Calculated properties

dimerized Si(100) (2×1) precovered with one H per dimer atom and loaded with an additional 0.8 HCl per nm², recoil ejection of H from the surface, one trajectory with 3.693 eV imparted along the outward normal to H lying 0.49 Å below the uppermost atom and held to the surface by 1 H-Si bond, 1.18 nm² surface cell at 0 K / r²SCAN molecular dynamics / backward pull on the H atom 2.14 fs into the trajectory 2.92 eV/Å / backward pull on the H atom 4.95 fs into the trajectory 2.38 eV/Å / backward pull on the H atom 9.2 fs into the trajectory 0.79 eV/Å / backward pull on the H atom 15.28 fs into the trajectory 0.32 eV/Å